According to r2SCAN, orthorhombic NbPdB (space group Cmcm, no. 63) has an interband ε2 (0.5 eV) of 39, an interband ε2 (0.75 eV) of 34, an interband ε2 (1 eV) of 30, an interband ε2 (1.25 eV) of 29, an interband ε2 (1.5 eV) of 26 and an interband ε2 (2 eV) of 27.
According to r2SCAN, cubic Ca₂Pd₆B (space group Fm-3m, no. 225) has an interband ε2 (0.5 eV) of 17, an interband ε2 (0.75 eV) of 4.7, an interband ε2 (1 eV) of 13, an interband ε2 (1.25 eV) of 31, an interband ε2 (1.5 eV) of 34 and an interband ε2 (2 eV) of 18.
At the r2SCAN level, orthorhombic Zn₂Ga₅Al₂ (space group Ima2, no. 46) shows an interband ε2 (0.5 eV) of 236, an interband ε2 (0.75 eV) of 121, an interband ε2 (1 eV) of 90, an interband ε2 (1.25 eV) of 66, an interband ε2 (1.5 eV) of 55 and an interband ε2 (2 eV) of 33.
At the r2SCAN level, hexagonal MgPd₂Al₃ (space group P6/mmm, no. 191) shows an interband ε2 (0.5 eV) of 75, an interband ε2 (0.75 eV) of 55, an interband ε2 (1 eV) of 52, an interband ε2 (1.25 eV) of 44, an interband ε2 (1.5 eV) of 38 and an interband ε2 (2 eV) of 16.